First-principles data

r²SCAN predicts that Cu2RhCoTi2 in Amm2, no. 38 (SL with (m, n) = (1, 1)) has a mean distance from Rh to its 10 nearest neighbours of 2.633 Å.